First-principles data

the aqueous cleavage of the Si-N bond of Si(NHSiH3)2(NH2)-NH2 (a cluster model of silicon nitride) by two HF (3 further explicit waters, etchant at 1 mol/L, its parts already together, associative path) was studied in ωB97M-V/C-PCM//B3LYP-D4 (remark: this method missed its lab check; the change with temperature is unreliable; ωB97M-V's Si-N barriers are far below those from measured etch rates), where its log10 of the Eyring rate per bond in s⁻¹ (80 °C, 1 mol/L of preassociated etchant) equals 7.5.
Within DD-PBE0 on HSE06 geometries, Sr on Ga's site in beta-Ga2O3 in C2/m (charge +1, spin 1, on the Ga site with 6 O at a mean 2.00 Å, about Cs symmetry) (remark: a lower, rearranged state exists) is found to have a net spin on all the Ga atoms of -0.03 electrons, a net spin on all the O atoms of 2.01 electrons and a net spin on all the Sr atoms of 0.02 electrons.
Within optB86b-vdW on r2SCAN geometries, the point defect Ga_Nb in Nb2N in P-31m (rich limits from the elemental reference phases or the onset of spontaneous vacancy formation, neglecting secondary compound phases) (remark: not checked against measurements) is found to have a solution energy (Nb-rich, Ga from bulk Ga) of 2.28 eV and a solution energy (N-rich, Ga from bulk Ga) of 0.71 eV.
A free-standing (001) slab, 2.8 nm thick, of ZrAl3 in I4/mmm (D0₂₃ structure, symmetric Al-terminated slab of 19 layers, cut 2.14 Å above the next layer containing both Al and Zr) was studied in PBEsol on rescaled r2SCAN geometries (remark: this method missed its lab check on elements' work functions), where its work function equals 4.19 eV.